Calculated properties

GGA-PBE run on monoclinic AlSc3Y2N6 (C2/m, monoclinic), pressure: 5 GPa finished: distance from nitrogen to the furthest atom in its first coordination sphere = 2.387 angstrom, volume strain ε_V = -2.562 %
r²SCAN run on orthorhombic Zr2HfN3 (Immm, orthorhombic), ε_biax = +1% in the (100) plane finished: distance from nitrogen to the furthest atom in its first coordination sphere = 2.319 angstrom, relative change in the (100) interplanar spacing = -0.662 %
GGA-PBEsol run on orthorhombic Ti2CN (Pmmn, orthorhombic) finished: distance from nitrogen to the furthest atom in its first coordination sphere = 2.140 angstrom
rev-vdW-DF2 run on orthorhombic AlB5N6 (Amm2, orthorhombic), pressure: 4.5 GPa finished: distance from nitrogen to the furthest atom in its first coordination sphere = 1.536 angstrom, volume strain ε_V = -8.966 %
r²SCAN run on orthorhombic ZrHfN (Cmmm, orthorhombic), +1% strain applied along the [010] axis finished: distance from nitrogen to the furthest atom in its first coordination sphere = 2.292 angstrom, average lateral strain = -0.216 %
LDA run on orthorhombic Nb8C5N (Cmmm, orthorhombic) finished: distance from nitrogen to the furthest atom in its first coordination sphere = 2.179 angstrom
GGA-PBE run on Ge3Sn3N8 (Pm), -2% uniaxial strain along [001] finished: distance from nitrogen to the furthest atom in its first coordination sphere = 2.074 angstrom, average lateral strain = 0.560 %
r²SCAN run on monoclinic SnGe2N4 (P2_1/m, monoclinic), ε_biax = -0.5% in the (100) plane finished: distance from nitrogen to the furthest atom in its first coordination sphere = 2.050 angstrom, relative change in the (100) interplanar spacing = 0.478 %
GGA-PBE run on monoclinic GeSi5N8 (Pm, monoclinic), ε_biax = +0.75% in the (001) plane finished: distance from nitrogen to the furthest atom in its first coordination sphere = 1.853 angstrom, relative change in the (001) interplanar spacing = -0.540 %
GGA-PBE run on monoclinic Nb2TaHfN4 (C2/m, monoclinic), -1% strain applied along the [100] axis finished: distance from nitrogen to the furthest atom in its first coordination sphere = 2.382 angstrom, average lateral strain = 0.352 %
GGA-PBEsol run on monoclinic SnGe2Si3N8 (Pm, monoclinic), ε_biax = +1.2% in the (001) plane finished: distance from nitrogen to the furthest atom in its first coordination sphere = 2.013 angstrom, relative change in the (001) interplanar spacing = -0.837 %
r²SCAN run on monoclinic Nb5HfN6 (C2/m, monoclinic), -3.6% strain applied along the [100] axis finished: distance from nitrogen to the furthest atom in its first coordination sphere = 2.327 angstrom